{"compound": "chalcopyrite zinc tin arsenide", "space_group": "I-42d", "system": "-1% biaxial strain parallel to (001)", "method": "optPBE-vdW", "energy difference ΔE with respect to the unstrained lattice [meV/atom]": 1.358, "direction-averaged in-plane stress σ_ip (positive for tension) [GPa]": -0.797}
{"compound": "Rb4HCl2Br", "space_group": "P2/m", "system": "+0.5% [100] uniaxial strain", "method": "DFT-PBEsol", "energy difference ΔE with respect to the unstrained lattice [meV/atom]": 0.042, "σ_uniaxial (tensile > 0) [GPa]": 0.078}
{"compound": "ZnTe (zinc telluride)", "space_group": "P6_422", "system": "under biaxial strain of +2.4% in the (11-20) plane, other dimensions fixed", "method": "WC", "energy difference ΔE with respect to the unstrained lattice [meV/atom]": 13.10, "direction-averaged in-plane stress σ_ip (positive for tension) [GPa]": 3.359}
{"compound": "wolframite-type ScTaO4", "space_group": "P2/c", "system": "-1% uniaxial strain along [010]", "method": "DFT-r2SCAN", "energy difference ΔE with respect to the unstrained lattice [meV/atom]": 0.644, "σ_uniaxial (tensile > 0) [GPa]": -1.769}
{"compound": "Na2Pb2S3", "space_group": "C2/m", "system": "+0.75% [001] uniaxial strain", "method": "DFT-PBEsol", "energy difference ΔE with respect to the unstrained lattice [meV/atom]": 0.137, "σ_uniaxial (tensile > 0) [GPa]": 0.208}
{"compound": "GaAl2N3", "space_group": "P3m1", "system": "+2% biaxial strain parallel to (0001)", "method": "PET-OMat-S (machine-learned potential)", "energy difference ΔE with respect to the unstrained lattice [meV/atom]": 11.85, "direction-averaged in-plane stress σ_ip (positive for tension) [GPa]": 8.338}
{"compound": "CaWO4 (calcium tungstate)", "space_group": "P2/c", "system": "+1.6% biaxial strain parallel to (100)", "method": "DFT-r2SCAN", "energy difference ΔE with respect to the unstrained lattice [meV/atom]": 3.549, "direction-averaged in-plane stress σ_ip (positive for tension) [GPa]": 2.715}
{"compound": "InGaZnO4 (IGZO)", "space_group": "R3m", "system": "+2% [0001] uniaxial strain", "method": "DFT-PBEsol", "energy difference ΔE with respect to the unstrained lattice [meV/atom]": 2.601, "σ_uniaxial (tensile > 0) [GPa]": 3.617}
{"compound": "B4P3Sb", "space_group": "P3m1", "system": "+0.5% [1-100] uniaxial strain", "method": "PET-OMat-S (machine-learned potential)", "energy difference ΔE with respect to the unstrained lattice [meV/atom]": 0.269, "σ_uniaxial (tensile > 0) [GPa]": 1.342}
{"compound": "MgSc2GeO6", "space_group": "P-3m1", "system": "+1.6% biaxial strain parallel to (0001)", "method": "DFT-PBEsol", "energy difference ΔE with respect to the unstrained lattice [meV/atom]": 3.248, "direction-averaged in-plane stress σ_ip (positive for tension) [GPa]": 2.743}
{"compound": "beta-cristobalite-type germania", "space_group": "I-42d", "system": "+3% biaxial strain parallel to (001)", "method": "DFT-PBEsol", "energy difference ΔE with respect to the unstrained lattice [meV/atom]": 2.489, "direction-averaged in-plane stress σ_ip (positive for tension) [GPa]": 0.991}
{"compound": "BN (boron nitride)", "space_group": "Fmm2", "system": "[001]–[010] shear strain: +1.8%", "method": "r²SCAN+rVV10", "energy difference ΔE with respect to the unstrained lattice [meV/atom]": -0.036, "shear stress τ [GPa]": -0.070}
{"compound": "ordered Rb0.5K0.5BrF", "space_group": "Cmcm", "system": "-1.5% biaxial strain parallel to (100)", "method": "DFT-r2SCAN", "energy difference ΔE with respect to the unstrained lattice [meV/atom]": 2.159, "direction-averaged in-plane stress σ_ip (positive for tension) [GPa]": -0.946}
{"compound": "GePTe3", "space_group": "R-3", "system": "-3% biaxial strain parallel to (0001)", "method": "r²SCAN+D3(BJ)", "remark": "doubtful: it relaxed to a cell whose proportions differ from the given one's by over 8%", "energy difference ΔE with respect to the unstrained lattice [meV/atom]": 11.59, "direction-averaged in-plane stress σ_ip (positive for tension) [GPa]": -1.967}
{"compound": "Hf2ZrCN2", "space_group": "P3m1", "system": "-1.5% uniaxial strain along [11-20]", "method": "SevenNet-l3i5 (machine-learned potential)", "energy difference ΔE with respect to the unstrained lattice [meV/atom]": 2.864, "σ_uniaxial (tensile > 0) [GPa]": -5.014}
{"compound": "MgBeZn2Te4", "space_group": "R3m", "system": "-1.6% biaxial strain in the (10-10) plane", "method": "r²SCAN+D4", "energy difference ΔE with respect to the unstrained lattice [meV/atom]": 4.246, "direction-averaged in-plane stress σ_ip (positive for tension) [GPa]": -1.540}
{"compound": "delafossite ScCuO2", "space_group": "R-3m", "system": "-2.4% [0001] uniaxial strain", "method": "DFT-PBEsol", "energy difference ΔE with respect to the unstrained lattice [meV/atom]": 7.184, "σ_uniaxial (tensile > 0) [GPa]": -7.382}
{"compound": "AlBN2", "space_group": "Pm", "system": "-0.75% biaxial strain parallel to (100)", "method": "rev-vdW-DF2", "energy difference ΔE with respect to the unstrained lattice [meV/atom]": 1.047, "direction-averaged in-plane stress σ_ip (positive for tension) [GPa]": -2.288}
{"compound": "Na3InI2Cl4", "space_group": "P-1", "system": "+3% biaxial strain in the (001) plane, other dimensions held", "method": "PET-OMAD-S+D3(BJ) (machine-learned potential)", "energy difference ΔE with respect to the unstrained lattice [meV/atom]": 6.873, "direction-averaged in-plane stress σ_ip (positive for tension) [GPa]": 1.227}
{"compound": "ScCo3B2", "space_group": "P6/mmm", "system": "uniaxial ε_[11-20] = +3%, ε_⊥ = 0", "method": "MACE-MPA-0 (machine-learned potential)", "energy difference ΔE with respect to the unstrained lattice [meV/atom]": 9.929, "σ_uniaxial (tensile > 0) [GPa]": 10.01}
{"compound": "Cd2HfO4", "space_group": "C2/m", "system": "+2.25% biaxial strain parallel to (001)", "method": "DFT-r2SCAN", "energy difference ΔE with respect to the unstrained lattice [meV/atom]": 5.688, "direction-averaged in-plane stress σ_ip (positive for tension) [GPa]": 2.841}
{"compound": "chalcopyrite cadmium germanium arsenide", "system": "-3% [110] uniaxial strain", "method": "MACE-MPA-0+D3(BJ) (machine-learned potential)", "energy difference ΔE with respect to the unstrained lattice [meV/atom]": 4.149, "σ_uniaxial (tensile > 0) [GPa]": -1.751}
{"compound": "α-cristobalite silica", "system": "under biaxial strain of +2% in the (110) plane, other dimensions fixed", "method": "Tersoff (force field)", "energy difference ΔE with respect to the unstrained lattice [meV/atom]": 3.818, "direction-averaged in-plane stress σ_ip (positive for tension) [GPa]": 2.024}
{"compound": "SrMgSe2", "space_group": "R-3m", "system": "under biaxial strain of +1.5% in the (0001) plane, other dimensions fixed", "method": "vdW-DF3-opt1", "energy difference ΔE with respect to the unstrained lattice [meV/atom]": 4.065, "direction-averaged in-plane stress σ_ip (positive for tension) [GPa]": 1.773}